- amorphous Al<sub>2</sub>O<sub>3</sub> surface bearing 7.2 OH groups per nm², reaction [C6H6N]* + Mo(cht)(CO)3 → [C6H6N]Mo(cht)(CO)2* + CO (Mo(cht)(CO)3 = tricarbonyl(cycloheptatriene)molybdenum) at a full inhibitor layer of aniline (bound by aniline + OH* → C6H6N* + H2O; 4.5 per nm²), less one molecule per cell,, supercell area of 1.11 nm²: rev-vdW-DF2//r2SCAN+rVV10 (remark: not checked against measurements; a spectator ligand has slipped on or left its metal; from a constrained structure, not a true saddle; one patch of a glass that a learned potential made; the slab has a lower form) ΔE‡ relative to the separated reactants 1.80 eV, energy barrier with respect to the adsorbed state 2.40 eV
- bare C54-TiSi2(001), reaction Ru(tmm)(CO)3 → Ru(tmm)(CO)2* + CO* (Ru(tmm)(CO)3 = tricarbonyl(trimethylenemethane)ruthenium) at a full inhibitor layer of acetylacetone (enol) (bound by Hacac → C5H7O2* + H*; 2.6 per nm²), less one molecule per cell,, 1.57 nm² cell: r2SCAN+rVV10 (remark: not checked against measurements; other bonds change too; the inhibitors move aside, over an unknown barrier; the slab has a lower form) reaction energy with the products still adsorbed, referenced to the separated reactants -2.26 eV
- gas-phase reaction POF3 → PF2O + F: rev-vdW-DF2//PBE0-D3(BJ) (remark: not checked against measurements) enthalpy of reaction at 298 K 579.9 kJ mol⁻¹
- low-density a-InGaZnO<sub>4</sub> (ρ = 4.75 g/cm³), Ga atom (bonded to 4 O; 3.48 Å from the defect) at interstitial H (charge -1; as a hydroxyl; nearest metals Zn at 2.4 Å, In at 2.6 Å, In at 2.6 Å, In at 2.9 Å and Zn at 3.2 Å): LAK on r2SCAN geometries (remark: such values missed their lab check; a learned potential made the glass; it may ionize in a larger cell; metals trap two of the electrons, and in HSE06 such forms are almost never as stable as charge +1) quadrupole interaction constant C_Q of the ⁷¹Ga nucleus 7.5 MHz
- bcc Mo, carbon interstitial migration, path: the lowest for long-range travel: r²SCAN (remark: the same calculation in PBEsol missed its lab check) lowest principal component of the activation elastic dipole tensor, transition state minus the orientation average of the ground state (positive if the crystal expands) -7.7 eV, ΔP<sub>2</sub> (ΔP<sub>1</sub> ≤ ΔP<sub>2</sub> ≤ ΔP<sub>3</sub>), principal values of the saddle-point elastic dipole minus the orientation-averaged ground-state dipole, positive = expansive 6.4 eV, max. principal value of the migration dipole tensor, transition state minus orientational average of the ground state (> 0 for expansion) 6.4 eV
- pristine Al(111), band of the antisymmetric Hf-Cl stretch of Cl bonded to Hf (2 modes per cell) at the reacting site after the step HfCl4 → HfCl3* + Cl*, simulation cell of 1.1 nm²: rev-vdW-DF2 (remark: such values missed their lab check in r2SCAN+rVV10; the product may have lower forms) harmonic vibrational frequency (intensity-weighted average) 347 cm⁻¹
- orthorhombic Ta<sub>3</sub>N<sub>5</sub>, boron-for-nitrogen substitution, substitutional on Wyckoff site 4c, surrounded by 4 tantalum atoms at a mean 2.14 Å, atoms taken from and returned to the pure elements: HSE (remark: a lower state may be missing; not checked against measurements) formation energy in the 0 charge state with the Fermi level at the valence band maximum 3.60 eV
- unsupported (111) nanosheet of 5 cation layers taken from the cubic P-43m polymorph of ZrO<sub>2</sub>, at -6% biaxial strain, bare, held to its symmetry: PBEsol on r2SCAN+rVV10 geometries (remark: not checked against measurements) bulk energy difference ΔE (equally strained parent crystal minus unstrained monoclinic P21/c) 250.6 meV per cation
- Ru(dmbd)(CO)<sub>3</sub>/HCOOH thermal ALD process for Ru on Ru(10-15), doses: 10 Pa for 2 s then 100 Pa for 10 s, with 5 s purges, dmbd: 2,3-dimethylbutadiene: a mean-field microkinetic model on rev-vdW-DF2 (worse than guessing on published processes) (remark: this model missed its lab check; every site acts as a step edge in the model; the model has no sink for the precursor's carbon, so any that stays limits growth; no growth of Ru, with solid C favoured; that may be false, as this functional puts deposition too far uphill) net Ru gain per ALD cycle at a substrate temperature of 100 °C 0.00 atoms/nm², net Ru gain per ALD cycle at a substrate temperature of 200 °C 0.072 atoms/nm²
- one N atom replacing one O atom in amorphous In-Ga-Zn oxide (In:Ga:Zn atomic ratio 10:1:1), relative to half a molecule each of N<sub>2</sub> and O<sub>2</sub>, electron chemical potential at the CBM, O site originally bonded to In at 2.07, 2.10 and 2.16 Å: HSE (remark: a learned potential made the glass; not checked against measurements, and a related check on crystals missed; one site in one model) formation energy of the defect in the +1 charge state 5.22 eV, formation energy of the defect in the -1 charge state 4.89 eV
- W(110) with 0.9 Cl/nm² on the terrace, etch step *W + *Cl → WCl(g) (the W is an adatom, and takes Cl from the terrace), cell area 1.13 nm²: r2SCAN+rVV10 (remark: not checked against measurements; the open-shell product is less sure) reaction energy with the separated products as the final state 7.18 eV, energy to desorb the gaseous product 6.82 eV, desorption energy of the gaseous product from its lowest adsorbed form found 7.13 eV
- NiSi [Pnma], He trapped at a vacancy of Si, He next to 6 Ni and 4 Si: r²SCAN lowest of the three local vibrational mode energies of He (host atoms fixed) 43 meV, He LVM energy (middle of 3 modes, fixed host) 54 meV, highest He vibrational frequency ħω in the rigid-lattice approximation 54 meV